Computed values

Li6ReO6 [P-1]
functional: DFT-r2SCAN
calculated smallest direct band-gap energy Eg,dir: 0.40 eV
calculated band gap with SOC: 0.30 eV

ordered SrMgGe0.5Si0.5 [P-6m2]
functional: DFT-r2SCAN
occupation n_4s per Ge atom: 1.7
occupied Ge 4s band centre relative to the VBM: -8.15 eV
occupation n_4p per Ge atom: 4.5
occupied Ge 4p band centre relative to the VBM: -1.74 eV
occupation n_3p per Si atom: 4.4
occupied Si 3p band centre relative to the VBM: -1.76 eV

PtCo3 [Pmmm]
functional: DFT-r2SCAN
Fermi-level density of states g(EF) in the presence of SOC: 0.75 per eV per atom
E_coh with spin-orbit coupling: 4.81 eV atom⁻¹

AgRh2Zr [P4/mmm]
functional: DFT-r2SCAN
ħω_p: 4.17 eV
√⟨v_F²⟩: 3.64 ×10⁵ m/s
resistivity–mean free path product (ρλ): 11.9 ×10⁻¹⁶ Ω m²
min. plasma freq.: 3.62 eV
largest principal value of ωp: 4.42 eV
resistivity–mean free path product along the best axis: 10.2 ×10⁻¹⁶ Ω m²